InGaZnO4 (R3m), -2% isotropic strain within the (11-20) plane by r²SCAN => lattice strain perpendicular to the (11-20) planes 2.240 %
Al3PAsSb (P3m1), +0.8% isotropic strain within the (11-20) plane by r²SCAN => lattice strain perpendicular to the (11-20) planes -0.450 %
MgHgZnSe3 (P3m1), -1% isotropic strain within the (11-20) plane by HSE => lattice strain perpendicular to the (11-20) planes 0.920 %
CuZnAs (P6_3mc), +0.8% isotropic strain within the (11-20) plane by r²SCAN => lattice strain perpendicular to the (11-20) planes -0.658 %
hexagonal MoP, +1% isotropic strain within the (11-20) plane by r²SCAN => lattice strain perpendicular to the (11-20) planes -0.734 %
KLiPdCl6 (P312), -1.6% isotropic strain within the (11-20) plane by r²SCAN => lattice strain perpendicular to the (11-20) planes 1.486 %
ordered Hg0.4Zn0.6S0.2Se0.8 (R3m), +3.6% isotropic strain within the (11-20) plane by r²SCAN => lattice strain perpendicular to the (11-20) planes -2.845 %
ordered GaP0.6Sb0.4 (R3m), +1% isotropic strain within the (11-20) plane by r²SCAN => lattice strain perpendicular to the (11-20) planes -0.600 %
Sc2N (P63mc), +1.2% biaxial strain in the (11-20) plane by r²SCAN => lattice strain perpendicular to the (11-20) planes -0.530 %
YFI2 (P6_3/mmc), -3% isotropic strain within the (11-20) plane by HSE06+D3 => lattice strain perpendicular to the (11-20) planes 1.589 %
hcp Ir, +2.4% isotropic strain within the (11-20) plane by r²SCAN => lattice strain perpendicular to the (11-20) planes -1.568 %
RbY2InS4 (P-6m2), +1% biaxial strain in the (11-20) plane by r²SCAN => lattice strain perpendicular to the (11-20) planes -0.610 %
La3YS6 (P3m1), -1% biaxial strain in the (11-20) plane by r²SCAN => lattice strain perpendicular to the (11-20) planes 1.201 %
Y2CS (R3m), -1.5% biaxial strain in the (11-20) plane by r²SCAN => lattice strain perpendicular to the (11-20) planes 0.889 %
Zr2Se (P6_3/mmc), +1.5% isotropic strain within the (11-20) plane by r²SCAN => lattice strain perpendicular to the (11-20) planes -1.328 %
CdZn4S3Te2 (R3m), +0.75% biaxial strain in the (11-20) plane by HSE => lattice strain perpendicular to the (11-20) planes -0.601 %
Sn2GeSe3 (P3m1), -1.6% isotropic strain within the (11-20) plane by GGA-PBEsol => lattice strain perpendicular to the (11-20) planes 1.013 %
anti-CdI2-type Ta2C, +1.6% isotropic strain within the (11-20) plane by r²SCAN => lattice strain perpendicular to the (11-20) planes -0.985 %
In2GaNSb2 (P3m1), -1.5% isotropic strain within the (11-20) plane by r²SCAN => lattice strain perpendicular to the (11-20) planes 1.401 %
LaIrH6 (R-3m), +1.2% isotropic strain within the (11-20) plane by r²SCAN => lattice strain perpendicular to the (11-20) planes -0.613 %
MgCd3Zn2Se6 (P3m1), +0.8% isotropic strain within the (11-20) plane by HSE => lattice strain perpendicular to the (11-20) planes -0.769 %
MgTlBiCl6 (P312), -1.2% biaxial strain in the (11-20) plane by r²SCAN => lattice strain perpendicular to the (11-20) planes 1.257 %
MgAgCl3 (P-31m), +2.4% isotropic strain within the (11-20) plane by r²SCAN => lattice strain perpendicular to the (11-20) planes -1.566 %
CdZn4Se4Te (R3m), -0.8% biaxial strain in the (11-20) plane by r²SCAN => lattice strain perpendicular to the (11-20) planes 0.644 %